Simulation summary

| Compound | Case | Method | Remark | d_avg of the bonds involved in the stretching mode [Å] | Cartesian interatomic force constant along the bond [eV/Å²] | Relative weight of the specified vibration in the band [%] |
|---|---|---|---|---|---|---|
| alpha-cristobalite SiO2 (101) surface carrying 4.9 × 10¹⁴ single silanols/cm² | band of the Si-O stretch of OH bonded to Si (the lower in wavenumber of 2 such; 2 modes per cell) at the reacting site after the step O-H* + Mo(NMe2)4 → O-Mo(NMe2)3* + HNMe2, 1.6 nm² cell | r2SCAN+rVV10 | the product may have lower forms | 1.630 | 25.9 | 74 |